{"formula": "180° domain wall on the (11-20) plane in wurtzite ZnO", "case": "the armchair inversion boundary, at +3% biaxial strain across the polar axis", "xc": "r2SCAN+rVV10", "mean bond length of Zn (inside a domain) [Å]": 1.988, "mean bond length of Zn (at the wall) [Å]": 1.990, "mean bond length of Zn (at the moving wall's transition state) [Å]": 2.003}
{"formula": "Hf-substituted rutile TiO2 (1 Hf_Ti per 8-f.u. cell)", "case": "stress-free, space group C2/m, the ideal rutile cell's axes a ≤ b", "xc": "r2SCAN+rVV10", "remark": "not checked against measurements", "lattice constant a [Å]": 4.621, "lattice constant b [Å]": 4.621, "lattice constant c [Å]": 2.987, "volume per formula unit [Å³]": 31.88, "largest deviation of a cell angle from 90° [degrees]": 0.5}
{"formula": "Rh(acac)3* → Rh(acac)2* + acac* on O-precovered Rh(111) (5.1 O/nm²)", "case": "1.57 nm² cell, acac: acetylacetonate", "xc": "optB88-vdW//rev-vdW-DF2", "remark": "the same calculation in rev-vdW-DF2 missed its lab check on clean surfaces' barriers; any barrier to entering the layer is left out; DFT didn't follow the whole path", "energy of the transition state relative to the gas-phase reactant [eV]": -0.68}
{"formula": "amorphous Si2N2O surface terminated with 1.7 NH2, 3.4 OH and 3.4 NH groups per nm²", "case": "reaction O-H* + Si2H6 → O-SiH2(SiH3)* + H2, 1.18 nm² cell, gas at 10 Pa", "xc": "transition-state theory on HSE06-D3(BJ)//r2SCAN+rVV10", "remark": "r2SCAN+rVV10 missed its lab check on sticking probabilities; its edge-sharing tetrahedra may be unusually reactive; one patch of a glass that a learned potential made; the slab has a lower form", "log10 of the net rate per site in s⁻¹, ignoring competing reactions (150 °C)": -9.3, "log10 of the net rate per site in s⁻¹, ignoring competing reactions (250 °C)": -7.4, "log10 of the net rate per site in s⁻¹, ignoring competing reactions (350 °C)": -6.1, "log10 of the net rate per site in s⁻¹, ignoring competing reactions (450 °C)": -5.2}
{"formula": "amorphous Al2O3 with 7.2 OH per nm²", "case": "reaction O-[C3H7Cl2Si]* + MoCl5 → O-MoCl4* + [C3H7Cl2Si]Cl at a full inhibitor layer of trichloro(propyl)silane (bound by Si(nPr)Cl3 + H* → SiC3H7Cl2* + HCl; 2.7 per nm²), less one molecule per cell,, 1.11 nm² cell", "xc": "HSE06-D3(BJ)//r2SCAN+rVV10", "remark": "not checked against measurements; one patch of a glass that a learned potential made; the slab has a lower form", "reaction energy (from the separated reactants to the adsorbed products) [eV]": -0.83, "reaction energy (from the separated reactants to the separated products) [eV]": -0.47}
{"formula": "elementary step Ti(NH2)(HF)F3* → Ti(NH2)F3* + HF* on TiN(100) with mixed N/Ti termination", "xc": "harmonic transition-state theory on RPBE//rev-vdW-DF2", "remark": "freeing the products takes more than this barrier; a reactant or product has no intact minimum", "log10 of the forward rate constant in s⁻¹ (200 °C)": 12.4, "log10 of the forward rate constant in s⁻¹ (300 °C)": 12.5, "log10 of the forward rate constant in s⁻¹ (400 °C)": 12.5}
{"formula": "neutral V atom interacting with a neutral Rh atom in vacuum", "case": "lowest electronic state found, spin-unrestricted", "xc": "scalar-relativistic r2SCAN", "expectation value of S² (1.2 Å apart)": 2.01, "expectation value of S² (1.3 Å apart)": 2.01, "expectation value of S² (1.4 Å apart)": 2.04, "expectation value of S² (1.5 Å apart)": 2.19, "expectation value of S² (1.6 Å apart)": 2.20, "expectation value of S² (1.8 Å apart)": 2.22}
{"formula": "H_O in a-InZnO (In:Zn = 2:1)", "case": "charge -1, with H bonded to Zn at 1.74 Å, In at 1.90 Å, and 2.46 Å from the nearest O", "xc": "r2SCAN meta-GGA", "remark": "a learned potential made the glass; this method's wavenumbers just missed their lab check", "highest harmonic wavenumber of H [cm-1]": 1350, "Bader charge of H [e]": -0.44}
{"formula": "AlAu", "sg": "P21/m", "case": "0.2 at.% excess Au, cell with β = 92°", "xc": "RPBE + transition-state theory with r2SCAN vibrations", "remark": "the same calculation in r2SCAN missed its lab check on diffusion in compounds; a lower path may exist", "Arrhenius activation energy at 300 °C of the net-transport (not tracer) diffusivity of Al (along b) [eV]": 0.74, "log10 of the net-transport (not tracer) diffusivity of Al in cm²/s at 100 °C (along b)": -13.3, "log10 of the net-transport (not tracer) diffusivity of Al in cm²/s at 300 °C (along b)": -9.8, "log10 of the net-transport (not tracer) diffusivity of Al in cm²/s at 400 °C (along b)": -8.8}
{"formula": "ZrO2 in the tetragonal P42/nmc phase with 6.25% titanium substitution on the cation sublattice", "case": "clamped to the polar phase's (111) plane at -1% biaxial strain, in its own lowest orientation, one quasi-random Zr30Ti2O64 cell", "xc": "DFT (PBEsol)", "remark": "not checked against measurements", "calculated band gap (counting any defect levels) [eV]": 3.42}
{"formula": "H–Si(100)(2×1) with one Si–H bond per dimer atom", "case": "Cl atom (bonded to Si of the surface) of reacted ClF3 (split into Cl (on Si) and 3 × F (on Si)), coverage 0.85 per nm²", "xc": "r2SCAN+rVV10", "remark": "other products may be lower", "bond length Cl-Si (to the surface) [Å]": 2.06, "height above the adsorbate-free surface's top heavy atom [Å]": 1.8}
{"formula": "AlN (wurtzite), Ca content 4.17% and Ti content 4.17% of cation sites", "case": "stress-free, one quasi-random Al44Ca2Ti2N48 cell, single domain", "xc": "r2SCAN meta-GGA", "remark": "the same calculation in r2SCAN+rVV10 missed its lab check", "piezoelectric constant d33 [pm/V]": 6.4, "piezoelectric constant d31 [pm/V]": -2.5, "piezoelectric constant d15 [pm/V]": -2.6, "piezoelectric constant d33,f of a clamped film (along c) [pm/V]": 4.69}